DFT results

Crystal	Symmetry	System	Theory	Remark	Result
ZrTiPTe₂	R3m	-	LDA (VWN)	-	calculated electronic band gap 0.00 eV
TiS₂	P3̄m1	2D form, 1-layer-thick film	DFT (LDA)	-	work function 5.85 eV
Hg₆Cd₂SSeTe₆	Pm	-	AM05	doubtful: it includes the strain energy of another functional's geometry	mixing energy relative to Cd₈SSeTe₆ and Hg₈SSeTe₆ in the Pmm2 structure 2.778 meV atom⁻¹
VTiO₄(0 1 0) surface	Pc	t_film = 4.6 Å	DFT (PBEsol)	-	mean NN distance 1.791 Å; extent of the slab's atomic coordinates along the surface normal 4.188 Å; minimum atomic pair distance r_min 1.770 Å
BiSb3SeTe5	R3m	P substituting for Se, 1 in 4	PET-OMat-S+D3(BJ) (machine-learned potential)	-	energy of substitution 0.92 eV
Fe₈Zr₂TaHf	P3m1	-	DFT (PBEsol)	-	volumetric mass density 10.24 g/cm³; mean NN distance 2.545 Å; a 4.836 Å; length of lattice vector c 7.915 Å; average bond length from Hf to its 16 closest atoms 2.876 Å; average bond length from Ta to its 16 closest atoms 2.857 Å
FeSiO₃(0 0 1) surface	C2/c	t_film = 5.0 Å	DFT (PBE)	-	electron affinity χ 4.69 eV
heazlewoodite (Ni₃S₂)	-	(0001) surface plane, t_film = 4.7 Å	DFT (PBE)	-	DOS near E_F (about ±0.2 eV) 1.378 states/eV per atom